Computed values

HSE06 run on Cs3PSeS2 (Cm), Cm configuration, 33% heteroatomic pairs finished: energy relative to the Cm ordering with 67% unlike pairs = 1.148 meV per atom